{"formula": "Cd4Hg2SeTe5", "sg": "Cm", "xc": "Stillinger-Weber (force field)", "lowest optical phonon at the zone centre (negative if imaginary) [cm⁻¹]": 42.92}
{"formula": "La₃RuSi", "sg": "Pm3̄m, No. 221", "xc": "PBEsol", "lowest optical phonon at the zone centre (negative if imaginary) [cm⁻¹]": -38.35}